Simulation summary

[HSE06] Tb(SeO3)F (P2_1/m): heat of formation = -2.5 eV atom⁻¹
[r²SCAN (on a learned potential's structures, which DFT didn't relax again where its forces were small, with any size correction from that potential's own relaxations)] Cs2ZrO3 (Cmcm) (remark: here with no correction for the supercell's size): migration energy Em of Cu_i along the easiest route = 1.061 eV
[r²SCAN+rVV10] Th5As4Se (Immm), (010) surface: E_surf = 1.0 J m-2
[r2SCAN] LaIr3Ga2 (P6/mmm), (21-31)-oriented surface: E_surf = 1.7 J m-2